DFT results

## SrLa5In6 (space group Immm)
r2SCAN+SOC results
DOS within ~0.4 eV of E_F: 0.649 states/eV per atom

## Mg3ZnAl3Ge2 (space group P31m), neutral Al vacancy, 27-atom cell
r2SCAN+SOC results
DOS within ~0.4 eV of E_F: 0.248 states/eV per atom

## MnPd5S (space group P4/mmm), vanadium incorporated on the Mn sublattice, 1 in 4
r2SCAN+rVV10 results
DOS within ~0.4 eV of E_F: 0.441 states/eV per atom
spin polarisation near the Fermi level: 18.84 %
net spin magnetic moment per cell: 16.73 Bohr magnetons
highest spin moment of any atom: 4.400 Bohr magnetons

## CoNiCuSi (space group F-43m)
HISS results
DOS within ~0.4 eV of E_F: 0.269 states/eV per atom
spin polarisation near the Fermi level: -13.12 %